Calculated properties

amorphous MoO3 with 4.1 OH per nm² (a model of molybdenum's native oxide), bis(ethylcyclopentadienyl)ruthenium adsorbed on a full inhibitor layer of (dimethylamino)trimethylsilane (bound by SiMe3(NMe2) + H* → SiC3H9* + C2H7N; 2.7 per nm²), less one molecule per cell,, 1.46 nm² cell / r²SCAN+rVV10 (remark: one patch of a glass that a learned potential made) / closest H···O contact, H of the molecule to O of the surface: 2.26 Å / precursor Ru height relative to the top of the undisturbed layer (highest heavy atom): -1.2 Å / net molecular charge in the adsorbed state (Bader partitioning): 0.27 e
amorphous WO3 with 4.1 OH per nm² (a model of tungsten's native oxide), carrying the product of O-H* + RuCp2 → O-Ru(C5H5)* + CpH, H2 adsorbed, 1.46 nm² cell / r²SCAN+rVV10 (remark: one patch of a glass that a learned potential made; the precursor's own reaction is doubtful) / closest H···O contact, H of the molecule to O of the surface: 2.64 Å / net molecular charge in the adsorbed state (Bader partitioning): 0.00 e
amorphous SiO2 with 4.1 OH/nm², H2 adsorbed on a full inhibitor layer of (dimethylamino)dimethyl(octyl)silane (bound by SiMe2(nOct)(NMe2) + H* → SiC10H23* + C2H7N; 2.8 per nm²), 1.45 nm² cell / r²SCAN+rVV10 (remark: one patch of a glass that a learned potential made; the reference surface relaxed to a lower form; the slab has a lower form) / closest H···O contact, H of the molecule to O of the surface: 2.51 Å / net molecular charge in the adsorbed state (Bader partitioning): 0.00 e
hydroxylated monoclinic ZrO2(-111), with 4.5 bridging OH per nm², carrying the product of O-H* + RuCpEt(CO)2 → O-RuEt(CO)2* + CpH, H2 adsorbed, 1.33 nm² cell / r²SCAN+rVV10 (remark: the reference surface relaxed to a lower form) / closest H···O contact, H of the molecule to O of the surface: 2.77 Å / net molecular charge in the adsorbed state (Bader partitioning): 0.00 e
W(110), with half a layer of O in threefold hollows (2×1), tricarbonyl(trimethylenemethane)ruthenium adsorbed on a full inhibitor layer of aniline (bound by aniline → C6H6N* + ½ H2; 3.5 per nm²), less one molecule per cell,, 1.70 nm² cell / r²SCAN+rVV10 / closest H···O contact, H of the molecule to O of the surface: 2.40 Å / precursor Ru height relative to the top of the undisturbed layer (highest heavy atom): 0.3 Å / net molecular charge in the adsorbed state (Bader partitioning): -0.02 e
AlN(0001) with 0.75 ML NH2 and 0.25 ML NH3 on the surface Al atoms, after the reaction N-H* + MoO2Br2 → N-MoO2Br* + HBr, H2 adsorbed, 1.00 nm² cell / r²SCAN+rVV10 (remark: the polar slab has an unscreened field; the precursor's own reaction is doubtful) / closest H···O contact, H of the molecule to O of the surface: 2.61 Å / net molecular charge in the adsorbed state (Bader partitioning): 0.00 e
disordered RuO2/Ru(0001) with 3.8 OH nm⁻², a stand-in for ruthenium's native oxide, bis(ethylcyclopentadienyl)ruthenium adsorbed on a full inhibitor layer of pyridine (bound by pyridine → pyridine*; 1.9 per nm²), less one molecule per cell,, 1.57 nm² cell / r²SCAN+rVV10 (remark: one patch of a glass that a learned potential made) / closest H···O contact, H of the molecule to O of the surface: 2.27 Å / precursor Ru height relative to the top of the undisturbed layer (highest heavy atom): -1.3 Å / net molecular charge in the adsorbed state (Bader partitioning): 0.06 e
Mo(110), with half a layer of O in threefold hollows (2×1), bis(ethylcyclopentadienyl)ruthenium adsorbed on a full inhibitor layer of aniline (bound by aniline → C6H6N* + ½ H2; 3.9 per nm²), less one molecule per cell,, 1.82 nm² cell / r²SCAN+rVV10 / closest H···O contact, H of the molecule to O of the surface: 2.17 Å / precursor Ru height relative to the top of the undisturbed layer (highest heavy atom): 0.7 Å / net molecular charge in the adsorbed state (Bader partitioning): 0.00 e
Cu2O(100) with 5.6 bridging OH per nm² (a model of copper's native oxide), carrying the product of Mo(C6H6)2 → C12H11Mo* + H* (by C-H scission), H2 adsorbed, 1.43 nm² cell / r²SCAN+rVV10 (remark: the precursor's own reaction is doubtful) / closest H···O contact, H of the molecule to O of the surface: 2.46 Å / net molecular charge in the adsorbed state (Bader partitioning): -0.01 e
β-Si3N4(0001) with 6.0 OH and 6.0 NH per nm², carrying the product of O-H* + Ru(cymene)(chd) → O-Ru(cymene)(chd·H)*, H2 adsorbed, 1.50 nm² cell / r²SCAN+rVV10 (remark: the slab has a lower form) / closest H···O contact, H of the molecule to O of the surface: 2.59 Å / net molecular charge in the adsorbed state (Bader partitioning): 0.00 e